DFT results

Crystal, Space group, Case, Method, Result
TlScO₂, R3̄m, -, r2SCAN+rVV10, D_calc 8.11 g/cm³; E_compound − E_competing phases 91 meV atom⁻¹; cohesive energy per atom 5.68 eV/atom
BaIr₂, Fd3̄m, -, DFT (r2SCAN), D_calc 14.19 g/cm³; E_compound − E_competing phases 246 meV atom⁻¹; cohesive energy per atom 5.55 eV/atom; Fermi-level density of states 0.69 per eV per atom
NaTi₂N₃, Cmcm, -, DFT (r2SCAN), D_calc 3.65 g/cm³; cohesive energy per atom 5.56 eV/atom
Hf₂GeO₆, Imm2, -, DFT (r2SCAN), D_calc 8.69 g/cm³; cohesive energy per atom 6.71 eV/atom
LaRhH₃, Pm3̄m, -, DFT (r2SCAN), D_calc 7.49 g/cm³; cohesive energy per atom 3.90 eV/atom; Fermi-level density of states 0.335 per eV per atom
K₂MoAs₂, R3̄, treated as non-magnetic, DFT (r2SCAN), D_calc 3.87 g/cm³; cohesive energy per atom 2.90 eV/atom; Fermi-level density of states 0.645 per eV per atom
La₂MgAl₃, R3̄m, -, DFT (PBE), D_calc 4.49 g/cm³; E_compound − E_competing phases 0 meV atom⁻¹; cohesive energy per atom 3.78 eV/atom; Fermi-level density of states 0.55 per eV per atom
Zr₂Se₃, C2/c, -, DFT (r2SCAN), D_calc 6.02 g/cm³; E_compound − E_competing phases 49 meV atom⁻¹; cohesive energy per atom 5.33 eV/atom; Fermi-level density of states 0.45 per eV per atom